According to r²SCAN, an O atom (bonded to 1 In, 1 Ga and 1 Zn; 1.46 Å from the defect) at interstitial H (charge +1; as a hydroxyl; nearest metals Zn at 2.4 Å, Zn at 2.5 Å, Zn at 2.6 Å, Ga at 2.6 Å and In at 2.6 Å) in amorphous InGaZnO4 (cooled at 270 K/ps) (remark: such values missed their lab check; a learned potential made the glass) has a ¹⁷O quadrupolar coupling constant C_Q of 3.83 MHz and an electric-field-gradient (EFG) asymmetry η of 0.43.